An In atom (with a share of the trapped electrons; neighbours O at 2.13, 2.14, 2.18 and 2.19 Å; nearest metal Ga at 2.66 Å; 2.27 Å from the defect) at an O vacancy holding one H (charge -1; as H on metal; the missing O was bonded to 1 In and 2 Ga; nearest metals Ga at 1.6 Å, Ga at 1.8 Å, In at 2.3 Å, Zn at 3.2 Å and Zn at 3.2 Å) in low-density non-crystalline InGaZnO4 (mass density 4.75 g/cm³) was studied in LAK ΔSCF on r2SCAN geometries (remark: not checked against measurements; a learned potential made the glass; metals trap two of the electrons, and in HSE06 such forms are almost never as stable as charge +1; without the cell's charged background, about 0.2 eV higher per unit of positive charge), where its In 3d core-level binding energy shift relative to the In average in the defect-free film equals -0.17 eV.